Relaxed structures from a DFT study of the etch step *GaF2 + F2(g) → *GaF2-F + F (on 1 P), where F is shared with Ga (F2 splitting its F-F bond; once the site has reacted with 2 F2) on bare GaP(110)

They can include metastable forms, forms that only their symmetry keeps from distorting, and reference structures, such as a clean host or a free molecule. Many lattices were held, and may come from another functional. Learned potentials proposed many of the starting structures, and made any amorphous part.

A slab (4 F, 30 Ga and 30 P atoms), relaxed in r2SCAN+rVV10 with the first 24 atoms held:
64
Lattice="11.5331 0 0 0 10.8735 0 0 0 22.5" pbc="T T F"
P 1.923 1.507 6
P 5.767 1.509 6
P 9.61 1.507 6
P 1.922 6.945 6.001
P 5.767 6.945 6
P 9.611 6.945 6.001
Ga 0 0.376 6.609
Ga 3.845 0.375 6.609
Ga 7.688 0.375 6.609
Ga 0 5.812 6.609
Ga 3.845 5.813 6.609
Ga 7.689 5.813 6.609
Ga 1.923 2.694 8.055
Ga 5.767 2.695 8.055
Ga 9.611 2.694 8.055
P 0 4.058 8.123
P 3.844 4.06 8.124
P 7.689 4.06 8.124
Ga 1.922 8.131 8.055
Ga 5.767 8.131 8.055
Ga 9.611 8.131 8.055
P 0 9.496 8.125
P 3.844 9.496 8.125
P 7.689 9.496 8.125
P 1.936 1.339 10.004
P 5.749 1.34 10.005
P 9.609 1.37 10.049
Ga 3.844 5.466 10.047
P 9.611 6.793 10.031
Ga 7.69 10.867 10.044
Ga 11.527 10.867 10.044
Ga 0.02 5.441 10.054
Ga 7.668 5.444 10.053
P 1.929 6.853 10.08
P 5.759 6.853 10.08
Ga 3.843 10.796 10.109
Ga 1.948 2.705 11.9
Ga 5.74 2.706 11.901
P 0.003 9.449 11.942
P 7.682 9.448 11.941
Ga 9.61 2.688 12.025
P 0.008 4.038 11.975
P 7.68 4.039 11.974
P 3.843 4.082 11.99
Ga 9.61 8.079 12.017
Ga 2.034 8.198 12.094
Ga 5.65 8.198 12.094
P 3.843 9.708 12.16
Ga 7.847 0.26 13.473
Ga 11.375 0.262 13.475
Ga 0.022 5.81 13.481
Ga 3.84 5.838 13.545
Ga 7.656 5.81 13.479
P 1.856 1.365 13.871
P 5.835 1.366 13.872
P 9.606 6.914 14.073
P 1.91 6.958 14.123
P 5.771 6.959 14.123
P 9.61 1.535 14.154
Ga 3.846 0.264 14.667
F 1.466 2.484 14.958
F 6.228 2.483 14.958
F 3.854 9.439 15.178
F 3.843 1.24 16.177

A slab (4 F, 30 Ga and 30 P atoms), relaxed in r2SCAN+rVV10 with the first 24 atoms held:
64
Lattice="11.5331 0 0 0 10.8735 0 0 0 25" pbc="T T F"
P 1.923 1.507 6
P 5.767 1.509 6
P 9.61 1.507 6
P 1.922 6.945 6.001
P 5.767 6.945 6
P 9.611 6.945 6.001
Ga 0 0.376 6.609
Ga 3.845 0.375 6.609
Ga 7.688 0.375 6.609
Ga 0 5.812 6.609
Ga 3.845 5.813 6.609
Ga 7.689 5.813 6.609
Ga 1.923 2.694 8.055
Ga 5.767 2.695 8.055
Ga 9.611 2.694 8.055
P 0 4.058 8.123
P 3.844 4.06 8.124
P 7.689 4.06 8.124
Ga 1.922 8.131 8.055
Ga 5.767 8.131 8.055
Ga 9.611 8.131 8.055
P 0 9.496 8.125
P 3.844 9.496 8.125
P 7.689 9.496 8.125
P 1.935 1.341 10.002
P 5.751 1.342 10.001
P 9.609 1.372 10.047
Ga 3.845 5.468 10.045
P 9.613 6.795 10.029
Ga 7.692 10.868 10.043
Ga 11.527 10.869 10.041
Ga 0.02 5.442 10.052
Ga 7.671 5.446 10.05
P 1.929 6.853 10.075
P 5.761 6.853 10.075
Ga 3.843 10.802 10.102
Ga 1.947 2.71 11.896
Ga 5.742 2.712 11.895
P 0.003 9.453 11.939
P 7.687 9.451 11.939
Ga 9.61 2.69 12.023
P 0.007 4.042 11.974
P 7.682 4.042 11.97
P 3.844 4.086 11.989
Ga 9.613 8.081 12.016
Ga 2.032 8.199 12.083
Ga 5.658 8.197 12.085
P 3.846 9.704 12.146
Ga 7.847 0.266 13.468
Ga 11.373 0.269 13.47
Ga 0.024 5.812 13.484
Ga 3.842 5.844 13.545
Ga 7.659 5.809 13.481
P 1.86 1.361 13.859
P 5.829 1.361 13.856
P 9.608 6.917 14.071
P 1.911 6.965 14.116
P 5.776 6.964 14.116
P 9.609 1.539 14.151
Ga 3.845 0.224 14.621
F 1.485 2.475 14.955
F 6.207 2.473 14.953
F 3.852 9.396 15.132
F 3.844 1.178 16.145

A slab (6 F, 30 Ga and 30 P atoms), relaxed in r2SCAN+rVV10 with the first 24 atoms held:
66
Lattice="11.5331 0 0 0 10.8735 0 0 0 25" pbc="T T F"
P 1.923 1.507 6
P 5.767 1.509 6
P 9.61 1.507 6
P 1.922 6.945 6.001
P 5.767 6.945 6
P 9.611 6.945 6.001
Ga 0 0.376 6.609
Ga 3.845 0.375 6.609
Ga 7.688 0.375 6.609
Ga 0 5.812 6.609
Ga 3.845 5.813 6.609
Ga 7.689 5.813 6.609
Ga 1.923 2.694 8.055
Ga 5.767 2.695 8.055
Ga 9.611 2.694 8.055
P 0 4.058 8.123
P 3.844 4.06 8.124
P 7.689 4.06 8.124
Ga 1.922 8.131 8.055
Ga 5.767 8.131 8.055
Ga 9.611 8.131 8.055
P 0 9.496 8.125
P 3.844 9.496 8.125
P 7.689 9.496 8.125
P 1.933 1.343 10.005
P 5.756 1.331 9.995
P 9.605 1.373 10.039
Ga 0 5.442 10.04
Ga 7.676 5.447 10.048
Ga 3.858 5.471 10.027
P 9.608 6.807 10.043
P 1.926 6.825 10.058
P 5.766 6.856 10.079
Ga 3.843 10.797 10.107
Ga 7.699 10.857 10.056
Ga 11.519 10.87 10.053
Ga 1.941 2.648 11.946
Ga 5.766 2.698 11.882
P 0.004 4.015 11.945
P 3.843 4.048 11.939
Ga 2.004 8.306 11.933
Ga 9.606 2.638 12.047
P 7.695 4.044 11.956
Ga 9.644 8.116 12.024
P 7.687 9.463 11.982
P 11.526 9.525 11.958
Ga 5.644 8.222 12.073
P 3.843 9.727 12.165
Ga 7.872 0.299 13.519
Ga 4.031 5.725 13.51
Ga 11.351 5.705 13.496
Ga 7.661 5.787 13.485
P 1.922 6.748 13.79
Ga 11.389 0.033 13.861
P 1.831 1.386 13.939
P 5.858 1.438 13.891
P 9.641 1.562 14.144
P 5.797 6.985 14.147
P 9.563 6.955 14.127
Ga 3.847 0.545 14.876
F 6.304 2.617 14.898
F 1.418 2.577 14.954
F 1.921 7.585 15.129
F 11.389 9.701 15.177
F 3.98 9.694 15.256
F 3.929 1.547 16.346

A slab (6 F, 30 Ga and 30 P atoms), relaxed in r2SCAN+rVV10 with the first 24 atoms held:
66
Lattice="11.5331 0 0 0 10.8735 0 0 0 25" pbc="T T F"
P 1.923 1.507 6
P 5.767 1.509 6
P 9.61 1.507 6
P 1.922 6.945 6.001
P 5.767 6.945 6
P 9.611 6.945 6.001
Ga 0 0.376 6.609
Ga 3.845 0.375 6.609
Ga 7.688 0.375 6.609
Ga 0 5.812 6.609
Ga 3.845 5.813 6.609
Ga 7.689 5.813 6.609
Ga 1.923 2.694 8.055
Ga 5.767 2.695 8.055
Ga 9.611 2.694 8.055
P 0 4.058 8.123
P 3.844 4.06 8.124
P 7.689 4.06 8.124
Ga 1.922 8.131 8.055
Ga 5.767 8.131 8.055
Ga 9.611 8.131 8.055
P 0 9.496 8.125
P 3.844 9.496 8.125
P 7.689 9.496 8.125
P 1.932 1.341 10.005
P 5.757 1.33 9.994
P 9.605 1.373 10.04
Ga -0.001 5.442 10.041
Ga 7.677 5.445 10.049
Ga 3.859 5.47 10.027
P 9.608 6.807 10.045
P 1.927 6.824 10.058
P 5.767 6.854 10.078
Ga 3.844 10.797 10.104
Ga 7.699 10.856 10.056
Ga 11.518 10.868 10.055
Ga 1.94 2.647 11.943
Ga 5.763 2.696 11.882
P 0.001 4.013 11.944
P 3.842 4.048 11.939
Ga 2.006 8.306 11.931
P 7.694 4.041 11.957
Ga 9.644 8.114 12.029
P 7.687 9.462 11.983
P 11.526 9.524 11.96
Ga 9.604 2.634 12.05
Ga 5.646 8.217 12.072
P 3.846 9.726 12.161
Ga 7.86 0.3 13.515
Ga 4.029 5.722 13.514
Ga 11.351 5.701 13.497
Ga 7.661 5.784 13.485
P 1.921 6.748 13.789
Ga 11.381 0.032 13.862
P 1.822 1.387 13.937
P 5.843 1.432 13.89
P 9.63 1.558 14.147
P 5.798 6.982 14.145
P 9.563 6.95 14.129
Ga 3.832 0.516 14.859
F 6.281 2.607 14.904
F 1.421 2.578 14.955
F 1.914 7.585 15.128
F 3.963 9.658 15.214
F 11.386 9.697 15.174
F 3.913 1.484 16.352

A slab (6 F, 30 Ga and 30 P atoms), relaxed in r2SCAN+rVV10 with the first 24 atoms held:
66
Lattice="11.5331 0 0 0 10.8735 0 0 0 25" pbc="T T F"
P 1.923 1.507 6
P 5.767 1.509 6
P 9.61 1.507 6
P 1.922 6.945 6.001
P 5.767 6.945 6
P 9.611 6.945 6.001
Ga 0 0.376 6.609
Ga 3.845 0.375 6.609
Ga 7.688 0.375 6.609
Ga 0 5.812 6.609
Ga 3.845 5.813 6.609
Ga 7.689 5.813 6.609
Ga 1.923 2.694 8.055
Ga 5.767 2.695 8.055
Ga 9.611 2.694 8.055
P 0 4.058 8.123
P 3.844 4.06 8.124
P 7.689 4.06 8.124
Ga 1.922 8.131 8.055
Ga 5.767 8.131 8.055
Ga 9.611 8.131 8.055
P 0 9.496 8.125
P 3.844 9.496 8.125
P 7.689 9.496 8.125
Ga 3.854 0.015 10.001
P 1.917 1.35 10.035
P 5.775 1.364 10.038
Ga 11.517 5.44 10.049
Ga 3.852 5.46 10.04
P 5.774 6.833 10.047
P 9.607 1.382 10.057
Ga 7.694 5.436 10.053
P 1.915 6.823 10.051
P 9.603 6.834 10.055
Ga 7.7 10.857 10.061
Ga 11.505 10.855 10.068
P 3.832 9.428 11.835
Ga 1.987 2.782 11.892
Ga 5.789 2.66 12.012
P 7.7 4.047 11.959
P 11.532 4.042 11.96
P 3.904 4.089 11.956
P 7.68 9.53 12.015
P 11.513 9.514 11.994
Ga 9.609 2.657 12.081
Ga 1.873 8.101 12.074
Ga 5.797 8.11 12.07
Ga 9.6 8.125 12.075
F 3.823 10.518 13.035
Ga 0.005 5.784 13.499
Ga 3.846 5.833 13.503
Ga 7.681 5.777 13.502
Ga 7.664 0.416 13.552
Ga 11.34 0.212 13.714
P 1.692 1.636 13.954
P 5.746 1.583 14.14
P 1.911 6.933 14.123
P 5.777 6.945 14.119
P 9.608 6.912 14.107
P 9.543 1.558 14.178
F 1.099 2.857 14.84
F 6.498 2.825 14.912
F 0.527 10.12 15.276
F 3.397 9.638 15.51
Ga 2.242 0.073 15.652
F 2.092 0.833 17.219

A slab (6 F, 30 Ga and 30 P atoms), relaxed in r2SCAN+rVV10 with the first 24 atoms held:
66
Lattice="11.5331 0 0 0 10.8735 0 0 0 25" pbc="T T F"
P 1.923 1.507 6
P 5.767 1.509 6
P 9.61 1.507 6
P 1.922 6.945 6.001
P 5.767 6.945 6
P 9.611 6.945 6.001
Ga 0 0.376 6.609
Ga 3.845 0.375 6.609
Ga 7.688 0.375 6.609
Ga 0 5.812 6.609
Ga 3.845 5.813 6.609
Ga 7.689 5.813 6.609
Ga 1.923 2.694 8.055
Ga 5.767 2.695 8.055
Ga 9.611 2.694 8.055
P 0 4.058 8.123
P 3.844 4.06 8.124
P 7.689 4.06 8.124
Ga 1.922 8.131 8.055
Ga 5.767 8.131 8.055
Ga 9.611 8.131 8.055
P 0 9.496 8.125
P 3.844 9.496 8.125
P 7.689 9.496 8.125
P 1.937 1.328 9.994
P 5.754 1.337 10.002
P 9.592 1.368 10.048
Ga 3.877 5.491 10.009
Ga 11.522 5.452 10.03
Ga 7.672 5.435 10.06
P 1.923 6.825 10.062
P 9.598 6.816 10.05
P 5.778 6.866 10.075
Ga 3.854 10.788 10.111
Ga 7.683 10.848 10.06
Ga 11.506 10.868 10.063
Ga 2.011 2.75 11.832
P 11.527 3.99 11.902
P 3.924 4.073 11.903
Ga 2.021 8.307 11.939
Ga 5.793 2.602 11.973
P 7.689 4.03 11.972
Ga 9.602 8.13 12.034
P 7.662 9.494 12.006
P 11.514 9.508 11.982
Ga 9.59 2.619 12.071
Ga 5.635 8.24 12.064
P 3.833 9.742 12.18
Ga 11.346 5.67 13.441
Ga 7.675 0.382 13.526
Ga 4.042 5.727 13.5
Ga 7.654 5.779 13.489
Ga 11.376 0.2 13.709
P 1.762 1.577 13.846
P 1.907 6.704 13.766
P 5.664 1.428 14.036
P 9.578 6.928 14.116
P 5.798 6.995 14.144
P 9.552 1.527 14.182
F 1.296 2.791 14.819
F 6.258 2.677 14.93
F 1.813 7.458 15.159
F 3.592 9.481 15.215
F 0.707 10.09 15.196
Ga 2.507 10.848 15.397
F 2.544 0.722 16.98
